GGA-PBEsol predicts that a neutral As-on-Cu antisite (site 2 of 2) in Zr2Cu2GeSiAs2 [P-4m2] (32-atom cell) has a DOS within ~0.4 eV of EF of 0.284 states/eV per atom.

GGA-PBEsol gives B on the C site (B_C) (site 2 of 2) in Rb2PtC4N4 [C2/c] (1 out of 16) a calculated largest Eg near the Fermi energy of 1.935 eV and a calculated ε(lowest unoccupied) − ε(highest occupied) of 0.095 eV.

HSE12s predicts that CoPt [P4/nmm] has a calculated band gap of 0.00 eV. As measured, CoPt (phase not stated) has a band gap of 0 eV (metallic, no gap).

PET-OMat-S (machine-learned potential) predicts that SrRhAs [P63/mmc] has an incompressibility of 67 GPa.

HSE gives a neutral missing O atom (V_O) in FeCuO3 [R-3] (simulation box of 40 atoms) (remark: not the ground state) a calculated largest Eg near the Fermi energy of 0.827 eV, a calculated ε(lowest unoccupied) − ε(highest occupied) of 0.827 eV, a total magnetic moment per cell of 26 μ_B and a largest on-site spin moment of 3.258 μ_B.

HSE predicts that a slab cut parallel to the (100) plane of YZrAs (thickness: approx. 8 Å, indexing: ordered cell) has a DOS within ~0.2 eV of EF of 0.858 states/eV per atom.

r²SCAN predicts that CdGeAsP [I212121] has a median photon energy hν for optical transitions of 3.629 eV and a mixing energy relative to CdGeP2 and CdGeAs2 in the I-42d structure of 6.015 meV/atom.

HSE gives vanadium at a substitutional site in fcc elemental rhodium (12.5% V doping) a DOS within ~0.4 eV of EF of 0.753 states/eV per atom.

GGA-PBEsol gives a neutral W-on-S antisite (site 5 of 7) in W3MoS7Se [Pm] (24-atom cell, from the pure elements) (remark: doubtful: it includes the strain energy of another functional's geometry) a formation enthalpy of 6.66 eV.

r²SCAN gives CoNiSi2 [P21] a mean atomic volume of 10.8 Å³ per atom.

GGA-PBEsol gives Zn substituting for Pd (site 3 of 3) in PtPd5GeSi2 [Amm2] (1 in 20) a DOS within ~0.4 eV of EF of 0.173 states/eV per atom.

r²SCAN gives Mo on the Ta site (Mo_Ta) in ordered YTa0.5Nb0.5O4 [Cm] (1 out of 4) a total magnetic moment per cell of 1 μ_B and a largest on-site spin moment of 0.505 μ_B.

r²SCAN gives a neutral missing Pt atom (V_Pt) (12-fold site) in Pt5InGe [P4/mmm] (relative to the pure elements, supercell of 28 atoms) a formation enthalpy of 0.60 eV.

HSE gives titanium orthosilicate [I41md] a calculated band gap of 3.34 eV.

GGA-PBEsol gives the (10-10) surface of CsKNa2Te2 [P-3m1] (4.6 Å film) an E_vac − E_VBM of 3.15 eV.

BLYP gives Ge5Si [P21] a conduction-band effective mass of 0.12 m_0.

r2SCAN+D3(BJ) predicts that In on the Ge site (In_Ge) in Hf2PdGe2 [P4/mbm] (1 out of 12) has a DOS within ~0.4 eV of EF of 0.385 states/eV per atom.

HSE gives the (001) surface plane of BeTlBr3 [C2/m] (film 10.8 angstroms in thickness) a calculated Eg^dir of 4.875 eV.

r²SCAN predicts that the (110) surface of Ca2AuGa [P4/mmm] (10.1 Å film) has a WF of 2.96 eV.

HSE predicts that Ni9Ga3B2C [P-3m1] has a calculated band gap of 0.00 eV.

GGA-PBEsol predicts that IrBiSe [P213] has an E_f of -0.26 eV atom⁻¹.

DFT-LDA gives HgSb2SeSCl2 [Cm] (remark: doubtful: it includes the strain energy of another functional's geometry) an E_f of -0.50 eV atom⁻¹.

HSE gives Si on the In site (Si_In) in orthorhombic perovskite lanthanum indium oxide (1 out of 8) a calculated largest Eg near the Fermi energy of 4.048 eV and a calculated ε(lowest unoccupied) − ε(highest occupied) of 0.000 eV.

HSE predicts that ordered Ga0.25Al0.75As [Cm] has a calculated largest Eg near the Fermi energy of 2.062 eV and a calculated ε(lowest unoccupied) − ε(highest occupied) of 2.062 eV. Measurements on Ga0.25Al0.75As (alloy, F-43m) find a band gap of 2.0 eV (300 K, indirect, Schottky barrier photoresponse).

MACE-MPA-0 (machine-learned potential) predicts that Sn on the S site (Sn_S) in Ag4TeO4S [P213] (1 out of 4) has a substitutional energy of 2.79 eV.

r²SCAN predicts that a neutral H interstitial in Mo3Zn [Pm-3n] (32-atom cell, Mo-rich) has a formation enthalpy of 0.06 eV.

r²SCAN gives the (010) surface plane of In2B2PAs3 [Cm] (film 5.6 angstroms in thickness) an E_vac − E_VBM of 5.15 eV.

HSE gives Si on the Bi site (Si_Bi) in Mg2BiPO6 [Cmcm] (1 out of 4) a calculated largest Eg near the Fermi energy of 2.838 eV, a calculated ε(lowest unoccupied) − ε(highest occupied) of 2.838 eV, a total magnetic moment per cell of 1 μ_B and a largest on-site spin moment of 0.180 μ_B.

r²SCAN predicts that Bi on the Hf site (Bi_Hf) in RaSrHfSnO6 [F-43m] (1 out of 4) has a length of lattice vector a of 8.341 angstrom, an avg. dopant–NN distance (6 neighbors) of 2.159 angstrom and a change in average atomic volume of 2.120 %.

HSE predicts that InGa6As7 [Imm2] has a calculated largest Eg near the Fermi energy of 1.100 eV and a calculated ε(lowest unoccupied) − ε(highest occupied) of 1.100 eV.

GGA-PBEsol predicts that the (11-20) surface plane of Ba5Sr2Au2 [P-3m1] (film 8.9 angstroms in thickness) has a WF of 2.46 eV.

DFT-LDA predicts that the (010) surface plane of CuHgSI [Pna21] (film 8.3 angstroms in thickness) (remark: doubtful: it includes the strain energy of another functional's geometry) has a surface energy of 0.35 J/m2.